DFT results

BaAu4 [I4/mmm], element: Au
functional: DFT-r2SCAN
average Au 4f7/2 screening shift: 0.21 eV